Calculated properties

## RuCp2 adsorbed on bare bixbyite In2O3(111), coverage 0.56 per nm², intact
r²SCAN+rVV10 results
remark: not checked against measurements
adsorption energy (negative if bound): -1.16 eV

## HfCl$_{4}$/β-Si$_{3}$N$_{4}$(10$\bar{1}$0) adsorption system, bare surface, coverage 0.76 per nm², intact
HSE06-D3//r²SCAN+rVV10 results
remark: not checked against measurements; partly dissociated, with a bond stretched by over 18%; at best metastable, as a reacted form is lower in r2SCAN+rVV10
adsorption energy (negative if bound): -2.33 eV

## Mo$_{2}$N(001) slab (β phase, Mo/N termination) with HBr adsorbed
r²SCAN+rVV10//rev-vdW-DF2 results
remark: the same calculation in rev-vdW-DF2 missed its lab check; some starts fell apart, so it may be short-lived
adsorption energy (negative if bound): -0.62 eV

## FeCp2 adsorbed on hydroxylated α-Al2O3(0001), with 15.3 bridging OH per nm², coverage 0.73 per nm², intact
HSE06-D3//r²SCAN+rVV10 results
remark: not checked against measurements
adsorption energy (negative if bound): -0.81 eV

## CF$_{2}$ + bare TiN(111) (Ti-terminated) system, coverage 1.08 per nm², intact
rev-vdW-DF2 results
remark: the same calculation in r2SCAN+rVV10 missed its lab check; at best metastable, as a reacted form is lower in r2SCAN+rVV10
adsorption energy (negative if bound): -3.29 eV

## SiBr4 adsorbed on hydroxylated monoclinic ZrO2(-111), with 4.5 bridging OH per nm², coverage 0.75 per nm², intact
rev-vdW-DF2//r²SCAN+rVV10 results
remark: not checked against measurements; partly dissociated, with a bond stretched by over 18%; a bond of the surface opens
adsorption energy (negative if bound): -1.85 eV

## SiClF$_{3}$/NbSi$_{2}$(10$\bar{1}$2) (Si-terminated)
rev-vdW-DF2 results
remark: this method missed its lab check
adsorption energy (negative if bound): -0.28 eV
formation energy (against HF(g), SiH4(g), HCl(g) and H2(g)): -4.92 eV

## trifluoroacetylacetone (enol) adsorbed on α-quartz SiO2(0001) with 9.7 geminal silanols per nm², coverage 0.70 per nm², intact
RPBE-D3//r²SCAN+rVV10 results
remark: the same calculation in r2SCAN+rVV10 missed its lab check
adsorption energy (negative if bound): -0.42 eV